formula	symmetry	functional	electrical resistivity at 300 K [μΩ-cm]
orthorhombic PtCuAl₂	Cmme, #67	r2SCAN meta-GGA	11.8
W2IrPt	Cmmm	GGA-PBEsol	14.2